{"compound": "TaNi₂AlGe₂", "space_group": "I4mm", "method": "SCAN", "remark": "doubtful: it includes the strain energy of another functional's geometry", "mixing energy relative to TaNi₂Al₃ and TaNi₂Ge₃ in the P4/mmm structure [meV per atom]": -38.98}